First-principles data

We ran r2SCAN+rVV10 on an isolated Ir adatom on graphene and found that its d(ad–C), shortest, most stable site is 2.06 Å, its adatom z coordinate at its ground-state site, with the clean surface's topmost atom at z = 0 is 2.18 Å, its net atomic charge from Bader analysis at the most stable site is 0.10 e and its absolute value of the Hirshfeld-projected spin moment on the adatom, most stable site is 1.02 μB.
When a single Co adatom on Co(0001) with 1/4 ML of adsorbed C is calculated with RPBE (remark: the added element's arrangement is assumed), the shortest distance to an C atom at the transition state of the lowest-barrier hop is 1.86 Å, the adatom height at the transition state of the easiest hop, relative to the clean surface's outermost atom is 0.88 Å, the Bader charge at the transition state for the most favourable hop is 0.41 e and the adatom local spin magnetic moment, magnitude, by Hirshfeld analysis at the saddle of the minimum-barrier hop is 1.67 μB.
When Mo/TaC(100) (single adatom, bare surface) is calculated with r2SCAN+rVV10, the shortest distance to an C atom at the transition state of the lowest-barrier hop is 1.99 Å, the adatom height at the transition state of the easiest hop, relative to the clean surface's outermost atom is 1.74 Å, the Bader charge at the transition state for the most favourable hop is 0.22 e and the adatom local spin magnetic moment, magnitude, by Hirshfeld analysis at the saddle of the minimum-barrier hop is 1.51 μB.